Simulation summary

Formula	Space group	System	Method	Average volume per atom [Å^3/atom]
SnSiO4	Cmmm, orthorhombic	+2% uniaxial strain along [001]	PET-OMat-S (machine-learned potential)	10.3